Simulation summary

cubic Mg2Sc6N [Fm-3m, No. 225] by r2SCAN+D3(BJ)-ATM -> density of states N(E) averaged over approximately EF ± 0.4 eV 0.930 states/eV per atom
D022 VAl3, Zr substituting for Al (site 1 of 2), site fraction 1/27 by PBEsol (remark: doubtful: the average over energy may be far from the value at the Fermi level itself, and can even change the other way) -> density of states N(E) averaged over approximately EF ± 0.4 eV 0.361 states/eV per atom
Ti4InSiC2 [P-6m2] by HSE06 -> density of states N(E) averaged over approximately EF ± 0.4 eV 0.297 states/eV per atom
TaMoN [P4/nmm], Na substituting for Mo, 1 in 8 by GAM -> density of states N(E) averaged over approximately EF ± 0.4 eV 0.351 states/eV per atom